Simulation summary

[DFT (PBEsol)] Al8NP7 (space group P-4m2), at 3 GPa: lowest zone-center optical phonon frequency (negative if imaginary) = 114.0 cm⁻¹, Tr(κL)/3 at 300 K = 39.67 W/m·K, κL (⊥ c, 300 K) = 40.62 W/m·K, c-axis κ_lat at 300 K = 37.78 W/m·K, average lattice thermal conductivity of the isotopically pure crystal at 300 K = 39.68 W/m·K
[revTPSS] HfVCN (space group P-6m2) (remark: doubtful: the average over energy may be far from the value at the Fermi level itself, and can even change the other way): electronic density of states near the Fermi level (within about 0.2 eV) = 0.171 states/eV per atom
[DFT (PBEsol)] Mg2SnSiO6 (space group C2/m): volume = 10 Å³ per atom
[hybrid DFT (HSE06)] Pt2Cu3 (space group C2/m): volume = 13 Å³ per atom
[AM05] rutile TiO2: lowest zone-center optical phonon frequency (negative if imaginary) = -34.73 cm⁻¹
[optB88-vdW] hexagonal-diamond Ge (space group P63/mmc), -2% uniaxial strain along [1-100]: lowest zone-center optical phonon frequency (negative if imaginary) = 47.74 cm⁻¹
[DFT (r2SCAN)] La2ZnSi (space group Fm-3m): intrinsic resistivity at 300 K = 46 micro-ohm cm
[hybrid DFT (HSE06)] HfVZn (space group P4/nmm) (remark: doubtful: it includes the strain energy of another functional's geometry): enthalpy of formation = 0.0 eV per atom
[DFT (PBEsol)] Ti3Ir2PdAl3 (space group P-62m): bulk modulus B0 = 181 GPa
[EAM (force field)] Mo6PtAg (space group Pm-3): volume = 16 Å³ per atom
[DFT (PBEsol)] WMoIrRh (space group Pmmm): bulk modulus B0 = 332 GPa
[MACE-MPA-0 (machine-learned potential)] In4N3P (space group I-42m): enthalpy of formation = 0.0 eV per atom